{"formula": "TiNbO4", "sg": "C2/m", "xc": "DFT (PBEsol)", "remark": "doubtful: the average over energy may be far from the value at the Fermi level itself, and can even change the other way", "density of states within about 0.4 eV of the Fermi level [states/eV per atom]": 0.522}
{"formula": "Al2TaC2", "sg": "C2/c", "xc": "HSE12s", "density of states within about 0.4 eV of the Fermi level [states/eV per atom]": 0.220}
{"formula": "PdSnTeSe3", "sg": "P21", "case": "+2% uniaxial strain along [010]", "xc": "DFT-LDA", "density of states within about 0.4 eV of the Fermi level [states/eV per atom]": 0.307}
{"formula": "Ca2In3MnS8", "sg": "R-3m", "xc": "r2SCAN meta-GGA", "density of states within about 0.4 eV of the Fermi level [states/eV per atom]": 0.155, "spin polarisation near the Fermi level [%]": 99.69, "largest spin moment on one atom [μB]": 3.977}
{"formula": "VAg5", "sg": "P2/m", "xc": "SOGGA", "density of states within about 0.4 eV of the Fermi level [states/eV per atom]": 0.649, "largest spin moment on one atom [μB]": 2.545}
{"formula": "WSn3S2Se6", "sg": "P3m1", "xc": "r2SCAN meta-GGA", "density of states within about 0.4 eV of the Fermi level [states/eV per atom]": 0.183}
{"formula": "YSb2", "sg": "P4/nmm", "case": "in the unit cell of USb2", "xc": "HSE06 hybrid DFT", "density of states within about 0.4 eV of the Fermi level [states/eV per atom]": 0.562}
{"formula": "Ag8In3Sn", "sg": "R3m", "case": "+3% [0001] uniaxial strain", "xc": "TASK", "remark": "doubtful", "density of states within about 0.4 eV of the Fermi level [states/eV per atom]": 0.321}
{"formula": "NiRuAl3", "sg": "Cmmm", "xc": "HSE12s+SOC", "density of states within about 0.4 eV of the Fermi level [states/eV per atom]": 0.350}
{"formula": "Pd2AuTl", "sg": "P42/mmc", "xc": "r2SCAN meta-GGA", "density of states within about 0.4 eV of the Fermi level [states/eV per atom]": 0.348}
{"formula": "Ti2ZrMoS8", "sg": "P2/m", "case": "-2.25% [100] uniaxial strain", "xc": "HSE06 hybrid DFT", "density of states within about 0.4 eV of the Fermi level [states/eV per atom]": 0.103, "spin polarisation near the Fermi level [%]": 73.05, "largest spin moment on one atom [μB]": 1.470}
{"formula": "PuIn3", "sg": "P4/mmm", "case": "(001) plane strained biaxially by +1.6%", "xc": "r2SCAN meta-GGA", "remark": "not the ground state", "density of states within about 0.4 eV of the Fermi level [states/eV per atom]": 0.923, "largest spin moment on one atom [μB]": 5.226}
{"formula": "NpBi2", "sg": "Cmce", "xc": "DFT (PBEsol)", "density of states within about 0.4 eV of the Fermi level [states/eV per atom]": 2.481, "spin polarisation near the Fermi level [%]": 82.99, "largest spin moment on one atom [μB]": 3.682}
{"formula": "ScAg2O4", "sg": "I41/a", "case": "(001) plane strained biaxially by -1%", "xc": "DFT (PBEsol)", "remark": "doubtful: the average over energy may be far from the value at the Fermi level itself, and can even change the other way", "density of states within about 0.4 eV of the Fermi level [states/eV per atom]": 0.499}
{"formula": "Mg3Cu2Cd2P4", "sg": "P-3m1", "xc": "r2SCAN meta-GGA", "density of states within about 0.4 eV of the Fermi level [states/eV per atom]": 0.060}
{"formula": "Pd3Pt3Ge8", "sg": "Pm", "case": "Pm order with 75% unlike pairs", "xc": "DFT (PBEsol)", "density of states within about 0.4 eV of the Fermi level [states/eV per atom]": 0.354, "energy relative to the P2/m order with 100% unlike pairs [meV/atom]": -1.523}
{"formula": "Ti7Cr6", "sg": "R-3m", "xc": "SCAN+rVV10", "density of states within about 0.4 eV of the Fermi level [states/eV per atom]": 1.176}
{"formula": "Ca2V3O8", "sg": "C2/m", "case": "(001) plane strained biaxially by +0.75%", "xc": "DFT (PBEsol)", "density of states within about 0.4 eV of the Fermi level [states/eV per atom]": 0.502, "spin polarisation near the Fermi level [%]": 71.29, "largest spin moment on one atom [μB]": 0.835, "energy relative to the unstrained cell [meV/atom]": 3.121, "mean in-plane stress, positive in tension [GPa]": 1.940}
{"formula": "NiAg2Cu2Ir2", "sg": "P1", "case": "Cm order with 82% unlike pairs", "xc": "r2SCAN+rVV10", "density of states within about 0.4 eV of the Fermi level [states/eV per atom]": 1.067}
{"formula": "Ni7PdAl4", "sg": "Pm", "xc": "r2SCAN+rVV10", "density of states within about 0.4 eV of the Fermi level [states/eV per atom]": 0.571}
{"formula": "Sr2Au10AlGa", "sg": "P-4m2", "xc": "DFT-LDA", "density of states within about 0.4 eV of the Fermi level [states/eV per atom]": 0.336}
{"formula": "C14 Laves phase URe2", "case": "uniaxial strain ∥ [0001]: +3%, transverse dimensions constant", "xc": "DFT (PBEsol)", "density of states within about 0.4 eV of the Fermi level [states/eV per atom]": 1.797, "uniaxial stress, positive in tension [GPa]": 9.478}
{"formula": "NbMo3Se7Te", "sg": "P3m1", "xc": "r2SCAN+D3(BJ)", "density of states within about 0.4 eV of the Fermi level [states/eV per atom]": 0.248}
{"formula": "Zr2NbSn2Se10", "sg": "P3m1", "xc": "optB88-vdW", "density of states within about 0.4 eV of the Fermi level [states/eV per atom]": 0.228}